[BEEF-vdW] rhombohedral ordered GaP0.2As0.2Sb0.6 [R3m]: lowest zone-center optical phonon frequency (negative if imaginary) = 27.47 cm^-1
[DFT-r2SCAN] KAuI2 [P63/mmc]: orientationally averaged electronic relative permittivity ε_r,∞ = 2.669, static refractive index n(0) averaged over directions = 1.634, n_e − n_o = 0.365
[Stillinger-Weber (force field)] rhombohedral ordered Hg0.4Zn0.6S0.4Te0.6 [R3m], +4.5% [1-100]/[11-20] shear strain: energy relative to the unstrained structure = 4.059 meV per atom, τ = 1.104 GPa
[r2SCAN+SOC] tetragonal AuCa2Cu [P4/mmm]: DOS near E_F (about ±0.2 eV) = 0.647 states/eV per atom, average electron speed at the Fermi level = 5.903 10⁵ m/s
[PET-OMat-S (machine-learned potential)] tetragonal Co2CuTi3 [P4/mmm], (001) biaxial strain, ε = -1.5% (remark: without LO-TO splitting): highest-frequency Γ mode without LO–TO splitting = 287 cm^-1
[DFT-r2SCAN] tetragonal calcium magnesium silicide [P4/nmm] (remark: without LO-TO splitting): highest-frequency Γ mode without LO–TO splitting = 321 cm^-1
[DFT-PBEsol] orthorhombic Fe6Hf2Ta3Zr [Cmmm]: ΔH_f = -0.2 eV/atom
[DD-RSH-CAM] trigonal As6Ga5In [P31m], -1.5% [11-20] uniaxial strain: calculated lowest direct band-gap energy E_dir = 1.052 eV
[BLYP] orthorhombic MgPb2S3 [Immm]: ΔH_f = -1.0 eV/atom
[PET-MAD-S 1.6 (machine-learned potential)] trigonal CdS2Sn [P-3m1], constrained to the SnHgS2 lattice (remark: without LO-TO splitting): highest-frequency Γ mode without LO–TO splitting = 348 cm^-1
[DFT-PBEsol] rhombohedral Si13Sn [R3m]: ΔH_f = 0.0 eV/atom
[DFT-r2SCAN] monoclinic AsF4Tl [C2]: static dielectric constant κ = 12
[DFT-r2SCAN] monoclinic Ac2LaNa3Te6 [C2/m]: ρ_calc = 5.421 g/cc, mean nearest-neighbour distance = 3.280 Å, cell length a = 8.197 Å, cell length b = 14.20 Å, unit-cell parameter c = 7.996 Å, conventional unit-cell parameter β = 110.0 degrees
[rVV10] rhombohedral Si3Te4 [R-3m]: ΔH_f = 0.1 eV/atom
[HISS] Cu5Si [P-62m]: B_0 = 139 GPa
[PET-OMAD-S (machine-learned potential)] M'-LuTaO4 [P2/c] (remark: doubtful: this method may have relaxed the cell to another structure than the given one): G_VRH = 54.36 GPa, modulus of elasticity (Hill average) = 142.1 GPa
[DFT-PBEsol] CaIr2SiPb [I4mm]: C33 = 128.5 GPa, C44 = 48.86 GPa, ν_VRH = 0.275, v_L (polycrystal) = 3.963 km/s, transverse wave speed c_T in a polycrystalline solid = 2.209 km/s, θ_D^el = 272.1 K
[DFT-HSE06] cristobalite-type NOP [I212121], (010) biaxial strain, ε = -2%: calculated band gap = 6.6 eV
[rVV10] In3GaTeSeS2 [Cm]: volume per atom = 30 A^3/atom
[rVV10] orthorhombic ordered Mo0.5W0.5NbS2Se2 [Pmm2]: ΔH_f = -0.9 eV/atom
[PET-OMAD-S (machine-learned potential)] Pt4Al3Sn5 [P-43m]: ΔH_f = -0.6 eV/atom
[HSE06+D3(BJ)] monoclinic Bi4Cl4OSSe2 [Cm], +1.5% [001] uniaxial strain: calculated lowest direct band-gap energy E_dir = 2.319 eV
[DFT-r2SCAN] tetragonal CoNb5 [P4/mmm]: DOS near E_F (about ±0.4 eV) = 1.064 states/eV per atom, maximum zone-centre phonon frequency ω_max of the modelled cell = 236.1 cm^-1
[optB86b-vdW] tetragonal Re3Ta [P4/nmm]: DOS near E_F (about ±0.2 eV) = 0.753 states/eV per atom
[DFT-r2SCAN] hexagonal Pt5W [P-62m], at 3 gigapascals: (V − V_0)/V_0 = -0.994 %
[r2SCAN+D3(BJ)-ATM] orthorhombic BrI3Rb2Sn [Immm]: volume per atom = 46 A^3/atom
[PBEsol+D3(BJ)] In3GaTe2S2 [Cm]: calculated band gap = 0.5 eV
[DFT-HSE06] tetragonal CuRhTa2 [P4/mmm]: lowest zone-center optical phonon frequency (negative if imaginary) = 98.71 cm^-1
[r2SCAN+D3(BJ)] monoclinic ordered HgTe0.25Se0.75 [Pm]: conduction-band effective mass = 0.11 m0
[DFT-HSE06] monoclinic Si2Sn [C2/m]: calculated lowest direct band-gap energy E_dir = 1.198 eV
[DFT-r2SCAN] orthorhombic O6Pb2ScTa [Amm2]: calculated band gap = 3.3 eV
[PET-OMat-S (machine-learned potential)] tetragonal Al4CuRh5 [P4/mmm]: B_0 = 188 GPa